Computed values

Fe3Se2 [#63] by PET-OMat-S (machine-learned potential) → lowest zone-centre optic mode frequency (negative when imaginary) 62.42 cm-1
CsAgS3 [C2/c] by LAK → calculated Eg^dir 2.129 eV
ordered Sn0.75Si0.25SSe [#10], +1.5% equibiaxial strain in (100) by DFT (LDA) → calculated E_gap 0.58 eV
C28H26Ge2 [P-1] by DFT (LDA) (remark: doubtful: it includes the strain energy of another functional's geometry) → ΔEf 0.06 eV/atom
Ni3Co4Ga [#123] by PBEsol+DMFT → largest persistent d-electron local moment in the paramagnet 0.895 μB, largest instantaneous d-electron local moment 1.617 μB, effective mass enhancement 2.360
LaCoGe3 [#107], +2% equibiaxial strain in (001) by PBEsol+DMFT → largest persistent d-electron local moment in the paramagnet 0.093 μB, largest instantaneous d-electron local moment 1.381 μB, effective mass enhancement 1.150
WCoFe6 [#69] by DFT (LDA) (remark: doubtful) → ΔEf -0.03 eV/atom
In4BAs3Sb2 [R3m] by DFT-HSE06 → calculated E_gap 0.00 eV
ordered Mg0.75Zn0.125Cd0.125Pd [#65] by DFT-r2SCAN → V/N 15.6 Å3/atom
Ta4CoP [#124] by DFT-PBEsol → V/N 15.3 Å3/atom
ScRhPtSn [#119], +4.5% equibiaxial strain in (110) by LAK → density of states within about 0.2 eV of the Fermi energy 0.424 states/eV per atom, avg. Fermi velocity vF 2.851 10⁵ m/s
CaRh3Ge2 [P6/mmm], -2% uniaxial strain along [0001] by DFT-r2SCAN → E_strain 5.366 meV atom⁻¹, uniaxial normal stress (compression negative) -4.912 GPa